Calculated properties

BaOs2O6 [P-31m], 189Os Mössbauer spectrum by r2SCAN → quadrupole coupling (Os) 10.74 mm/s, field gradient Vzz (Os) 15.1 ×10²¹ V/m², field gradient's asymmetry (Os) 0.00
FePaOsO6 [C2/c], 189Os Mössbauer spectrum by r2SCAN → quadrupole coupling (Os) 4.49 mm/s, field gradient Vzz (Os) 6.31 ×10²¹ V/m², field gradient's asymmetry (Os) 0.18
La5Os2O12 [C2/m], 189Os Mössbauer spectrum by r2SCAN → quadrupole coupling (Os) -27.81 mm/s, field gradient Vzz (Os) -39.0 ×10²¹ V/m², field gradient's asymmetry (Os) 0.88
trigonal OsRbCsF6 [P312], 189Os Mössbauer resonance by r2SCAN → quadrupole coupling (Os) 32.77 mm/s, field gradient Vzz (Os) 46.0 ×10²¹ V/m², field gradient's asymmetry (Os) 0.12
orthorhombic OsCs2Br2F4 [Fmmm], 189Os Mössbauer resonance by r²SCAN+rVV10 → quadrupole coupling (Os) 20.23 mm/s, field gradient Vzz (Os) 28.4 ×10²¹ V/m², field gradient's asymmetry (Os) 0.29
hexagonal In2RuLa6 [P-62m], 99Ru Mössbauer resonance by r2SCAN → quadrupole coupling (Ru) 0.58 mm/s, field gradient Vzz (Ru) 7.46 ×10²¹ V/m², field gradient's asymmetry (Ru) 0.24
tetragonal OsK4O4 [I4/m], 189Os Mössbauer resonance by r2SCAN → quadrupole coupling (Os) 21.81 mm/s, field gradient Vzz (Os) 30.6 ×10²¹ V/m², field gradient's asymmetry (Os) 0.00
tetragonal OsHf2H2 [I4/mmm], 189Os Mössbauer resonance by r2SCAN → quadrupole coupling (Os) -7.37 mm/s, field gradient Vzz (Os) -10.3 ×10²¹ V/m², field gradient's asymmetry (Os) 0.00
Rb2Pu3OsO12 [P-1], 189Os Mössbauer spectrum by r2SCAN → quadrupole coupling (Os) 10.12 mm/s, field gradient Vzz (Os) 14.2 ×10²¹ V/m², field gradient's asymmetry (Os) 0.32
orthorhombic La3SbN [Cmmm], 121Sb Mössbauer resonance by r²SCAN+rVV10 → quadrupole coupling (Sb) 1.25 mm/s, field gradient Vzz (Sb) -2.84 ×10²¹ V/m², field gradient's asymmetry (Sb) 0.73
rhombohedral GaCu2OsSc4 [R-3m], 189Os Mössbauer resonance by r2SCAN → quadrupole coupling (Os) 0.26 mm/s, field gradient Vzz (Os) 0.36 ×10²¹ V/m², field gradient's asymmetry (Os) 0.00
monoclinic OsPb2Tl2O6 [C2/m], 189Os Mössbauer resonance by r2SCAN → quadrupole coupling (Os) 3.39 mm/s, field gradient Vzz (Os) 4.76 ×10²¹ V/m², field gradient's asymmetry (Os) 0.09
Sc4OsHg3 [P4/mmm], 189Os Mössbauer spectrum by r2SCAN → quadrupole coupling (Os) 11.63 mm/s, field gradient Vzz (Os) 16.3 ×10²¹ V/m², field gradient's asymmetry (Os) 0.00
monoclinic OsBa2RbO6 [P2_1/c], 189Os Mössbauer resonance by r2SCAN → quadrupole coupling (Os) 14.53 mm/s, field gradient Vzz (Os) 20.4 ×10²¹ V/m², field gradient's asymmetry (Os) 0.43
Bi3OsO8 [P-1], 189Os Mössbauer spectrum by r2SCAN → quadrupole coupling (Os) 11.58 mm/s, field gradient Vzz (Os) 16.3 ×10²¹ V/m², field gradient's asymmetry (Os) 0.29
monoclinic OsSr2LiN4 [P2_1/m], 189Os Mössbauer resonance by r2SCAN → quadrupole coupling (Os) -11.41 mm/s, field gradient Vzz (Os) -16.0 ×10²¹ V/m², field gradient's asymmetry (Os) 0.36
triclinic OsPbBa2O6 [P-1], 189Os Mössbauer resonance by r2SCAN → quadrupole coupling (Os) -8.88 mm/s, field gradient Vzz (Os) -12.5 ×10²¹ V/m², field gradient's asymmetry (Os) 0.43
orthorhombic OsZrP [Pnma], 189Os Mössbauer resonance by r2SCAN → quadrupole coupling (Os) 5.33 mm/s, field gradient Vzz (Os) 7.48 ×10²¹ V/m², field gradient's asymmetry (Os) 0.16
orthorhombic OsBaNa2O5 [Immm], 189Os Mössbauer resonance by r2SCAN → quadrupole coupling (Os) 3.37 mm/s, field gradient Vzz (Os) 4.73 ×10²¹ V/m², field gradient's asymmetry (Os) 0.06
YbOs2P2 [I4/mmm], 189Os Mössbauer spectrum by r2SCAN → quadrupole coupling (Os) 4.64 mm/s, field gradient Vzz (Os) 6.51 ×10²¹ V/m², field gradient's asymmetry (Os) 0.00
monoclinic TlOsS2O8 [C2/m], 189Os Mössbauer resonance by r2SCAN → quadrupole coupling (Os) -19.76 mm/s, field gradient Vzz (Os) -27.7 ×10²¹ V/m², field gradient's asymmetry (Os) 0.86
tetragonal OsCeSi3 [I4mm], 189Os Mössbauer resonance by r2SCAN → quadrupole coupling (Os) -7.97 mm/s, field gradient Vzz (Os) -11.2 ×10²¹ V/m², field gradient's asymmetry (Os) 0.00
Ag3OsI2F6 [C2/m], 189Os Mössbauer spectrum by r2SCAN → quadrupole coupling (Os) 2.75 mm/s, field gradient Vzz (Os) 3.86 ×10²¹ V/m², field gradient's asymmetry (Os) 0.32
orthorhombic OsOCl2 [Immm], 189Os Mössbauer resonance by r²SCAN+rVV10 → quadrupole coupling (Os) -25.37 mm/s, field gradient Vzz (Os) -35.6 ×10²¹ V/m², field gradient's asymmetry (Os) 0.20
tetragonal OsRb2O2Cl4 [I4/mmm], 189Os Mössbauer resonance by r²SCAN+rVV10 → quadrupole coupling (Os) -48.48 mm/s, field gradient Vzz (Os) -68.1 ×10²¹ V/m², field gradient's asymmetry (Os) 0.00
CaBiOsO6 [P-31c], 189Os Mössbauer spectrum by r2SCAN → quadrupole coupling (Os) 10.08 mm/s, field gradient Vzz (Os) 14.1 ×10²¹ V/m², field gradient's asymmetry (Os) 0.00
monoclinic OsFeTe4 [P2/m], 189Os Mössbauer resonance by r2SCAN → quadrupole coupling (Os) -8.26 mm/s, field gradient Vzz (Os) -11.6 ×10²¹ V/m², field gradient's asymmetry (Os) 0.39
BaCoOsO6 [P312], 189Os Mössbauer spectrum by r2SCAN → quadrupole coupling (Os) -14.81 mm/s, field gradient Vzz (Os) -20.8 ×10²¹ V/m², field gradient's asymmetry (Os) 0.04
ZrOsAs [P-62m], 189Os Mössbauer spectrum by r2SCAN → quadrupole coupling (Os) 1.02 mm/s, field gradient Vzz (Os) 1.44 ×10²¹ V/m², field gradient's asymmetry (Os) 0.83
monoclinic OsSrNa2O6 [P2_1/c], 189Os Mössbauer resonance by r2SCAN → quadrupole coupling (Os) -3.05 mm/s, field gradient Vzz (Os) -4.28 ×10²¹ V/m², field gradient's asymmetry (Os) 0.38
monoclinic C7H5ClO2Os [P2_1/c], 189Os Mössbauer resonance by r²SCAN+rVV10 → quadrupole coupling (Os) 17.37 mm/s, field gradient Vzz (Os) 24.4 ×10²¹ V/m², field gradient's asymmetry (Os) 0.94
monoclinic OsTl3Br2Cl6 [C2/m], 189Os Mössbauer resonance by r²SCAN+rVV10 → quadrupole coupling (Os) -5.09 mm/s, field gradient Vzz (Os) -7.15 ×10²¹ V/m², field gradient's asymmetry (Os) 0.27